Simulation summary

compound & symmetry & system & theory & remark & pairing energy ((C$_\text{O}$–In$_\text{Hf}$)[2+] formed from C$_\text{O}$[3+] + In$_\text{Hf}$[1-], energy cost of separating the pair) [eV] \\
\hline
monoclinic HfO2 & P21/c & C on O's site next to In on Hf's site & r2SCAN & the host may rearrange around C_O–In_Hf(+2) & 1.17 \\